At the r2SCAN level, a substitutional As impurity at the Hf site in m-HfO2 (net spin 1 μB at charge -4 and 0 μB at charge -5) (remark: it has rearranged away from the named sites; one charge is never the lowest (negative U); such values missed their lab check) shows a relaxation energy (charge -4, from the geometry of charge -5) of 0.82 eV, a Huang Rhys factor (charge -4, from the geometry of charge -5) of 29, an effective phonon energy (charge -4, along the -4/-5 configuration coordinate) of 21 meV, a relaxation energy (charge -5, from the geometry of charge -4) of 0.81 eV, a Huang Rhys factor (charge -5, from the geometry of charge -4) of 28 and an effective phonon energy (charge -5, along the -4/-5 configuration coordinate) of 21 meV.